{"compound": "Ba21P4S14", "space_group": "C2/m, No. 12", "method": "r2SCAN+rVV10", "remark": "the magnetic order is undecided", "net magnetization [μB/atom]": 0.04}
{"compound": "Cs2Cd3S4", "space_group": "Ibam, No. 72", "system": "neutral cadmium vacancy defect", "method": "r2SCAN+rVV10", "M_tot(with vacancy) − M_tot(pristine) [μB]": 0.00}